Calculated properties

Crystal & Case & Functional & Remark & Result \\
\hline
tetragonal polymorph of Hf$_{0.5}$Zr$_{0.5}$O$_2$ (P42/nmc) with silicon replacing 6.25% of the host cations & epitaxially strained to the (001) plane of the polar phase at +2% biaxial strain, in its own lowest-energy orientation, single Hf$_{15}$Zr$_{15}$Si$_2$O$_{64}$ SQS & HSE06 on r2SCAN+rVV10 geometries & not checked against measurements; the tetragonal cell is distorted, and is tetragonal only on average & theoretical band gap (counting any defect levels) 5.72 eV \\
CH$_3$ on CsCl-type RuSi(110) terminated by both Ru and Si & - & rev-vdW-DF2 & this method missed its lab check on binding energies & harmonic free energy of adsorption at 10 Pa (200 °C) -0.65 eV; harmonic free energy of adsorption at 10 Pa (300 °C) -0.43 eV; harmonic free energy of adsorption at 10 Pa (400 °C) -0.21 eV \\